When the (21-34) surface of Sr3MoO6 (space group R-3) (ending in Sr over SrO6, Sr and 2 Mo, from the bulk band edges) is calculated with DFT-HSE06, the electron affinity is 1.80 eV.